Simulation summary

Calculations on a surface Rh atom (bonded to 9 Rh, and to C and Cr of the adsorbate; level with the adsorbate-free surface's top heavy atom; one of 3 alike) beside reacted Cr(CO)6 (split into C4CrO4 (on Rh) and 2 × CO (on Rh)) on Rh(111) (clean surface) (coverage 1.01 × 10¹⁴ cm⁻²) with RPBE ΔSCF on r²SCAN+rVV10 geometries (remark: its lab check passed, but had no case like this; other products may be lower) yield a Rh 3d5/2 core-level binding energy relative to EF (calibrated against one experimental peak) of 307.25 eV and a binding energy offset of the rhodium 3d5/2 photoemission peak from the substrate's own peak of 0.03 eV.